Simulation summary

Fe$_2$V$_{13}$ (space group P$\bar{1}$, triclinic); r2SCAN; states at the Fermi level 0.97 per eV per atom
MoV$_3$S$_6$ (space group P6$_3$22, hexagonal); r2SCAN; shear modulus 80.0 GPa; Young's modulus 186 GPa; Poisson ratio 0.16; density 4.52 g/cm³; hydrostatic bulk modulus 91.6 GPa; universal anisotropy index 0.04
Sn$_2$CrKCl$_8$ (space group P$\bar{1}$, triclinic); HSE06; theoretical least direct gap 3.06 eV; theoretical band gap with spin-orbit coupling 2.97 eV
C$_3$H$_8$N$_2$S$_2$ (space group P2$_1$/c, monoclinic); r2SCAN+rVV10; hole mass (along b) 9.7 m_e; hole mass (along a) 15 m_e
Ag4SeF (space group P21/m); r2SCAN; volume 19.1 Å³ per atom
InCu$_6$NaO$_8$ (space group Pm$\bar{3}$, cubic); r2SCAN+U; nearest neighbours (Cu–O) 1.95 Å; nearest neighbours (In–O) 2.31 Å; nearest neighbours (Na–O) 2.47 Å
Ga$_2$Ir$_2$AcLi (space group P$\bar{3}$m1, trigonal); r2SCAN; interband ε2 (0.5 eV) 44; interband ε2 (0.75 eV) 36; interband ε2 (1 eV) 36; interband ε2 (1.25 eV) 31; interband ε2 (1.5 eV) 27; interband ε2 (2 eV) 22
GaPt$_2$Ca$_2$Ge$_3$ (space group Cm, monoclinic); r2SCAN; elastic constant (C44) 67.8 GPa; elastic constant (C55) 31.1 GPa; elastic constant (C66) 37.5 GPa; elastic constant (C15) 0.9 GPa; elastic constant (C25) 1.2 GPa; elastic constant (C35) 1.8 GPa
Sr3Pd4Sb4 (space group Pmmm); r2SCAN+rVV10; volume 25.1 Å³ per atom
Al$_7$Y$_{12}$P (space group I4/mcm, tetragonal); r2SCAN; states at the Fermi level per eV per atom of its element (Y 4d) 0.62; states at the Fermi level per eV per atom of its element (Al 3p) 0.15; states at the Fermi level per eV per atom of its element (P 3p) 0.10
BiAgBaS3 (space group P21/m, no. 11); r2SCAN+rVV10; shear modulus 24.6 GPa; Young's modulus 63.1 GPa; Poisson ratio 0.28; density 5.89 g/cm³; hydrostatic bulk modulus 46.4 GPa; universal anisotropy index 1.0
YAu2ZnAl (space group I-4m2); r2SCAN; interband ε2 (0.5 eV) 77; interband ε2 (0.75 eV) 36; interband ε2 (1 eV) 18; interband ε2 (1.25 eV) 15; interband ε2 (1.5 eV) 16; interband ε2 (2 eV) 6.3